PBE gives Bi2O2Te (I4/mmm) a cell volume per atom of 21.2 Å^3/atom.
PET-OMAD-S (machine-learned potential) predicts that B2NP (P3m1) has a lowest Γ-point phonon frequency excluding acoustic modes (imaginary reported as negative) of 266.5 cm-1.
PBEsol gives a neutral Sb vacancy (site 1 of 2) in CdSb2TiS6 (R3) (30-atom cell, from the pure elements) a defect formation enthalpy ΔH$_{f}$ of 2.50 eV.
HSE06 gives an O-on-N substitution (next to 3 Ge) in ordered Ge$_{1.5}$Si$_{1.5}$N$_{4}$ (P$\bar{6}$, #174) (with 6.25% oxygen) (remark: doubtful) a total magnetic moment per cell of 0.000 μB and a maximum site-projected spin moment of 0.000 μB.